Mg2Sb2O7 [#12] was studied in r²SCAN, where its lattice constant a equals 6.417 Å, its lattice constant b equals 9.123 Å, its lattice constant c equals 5.201 Å, its density equals 4.475 g/cm³, its mean distance to the nearest neighbour equals 1.911 Å and its β of the conventional cell equals 99.98 °. ScNiF6 [#148] (at p = 3 GPa) was studied in r²SCAN+rVV10, where its magnetic moment equals 0.38 μB per atom. AgPbF6 [P-1] was studied in r²SCAN (remark: doubtful: it relaxed to a cell whose proportions differ from the given one's by over 8%), where its lowest optical phonon at the zone centre (negative if imaginary) equals 76.71 cm⁻¹. KTaN2 [#122] was studied in MS-B86bl, where its volume equals 19.1 Å³ per atom.